First-principles data

I4BrCl in C2 by rVV10 (remark: doubtful: the cell and its end members may not have kept one structure) → formation energy referenced to the C2 phases of I2Br and I2Cl 0.788 meV atom⁻¹